Simulation summary

When Cu2ZnSiO4 (space group P-3m1, #164) is calculated with MACE-MPA-0 (machine-learned potential), the Hill shear modulus is 47.89 GPa, the Hill-averaged Young's modulus is 128.4 GPa, the c11 is 188.6 GPa, the c12 is 76.64 GPa, the c13 is 109.1 GPa and the c33 is 280.0 GPa.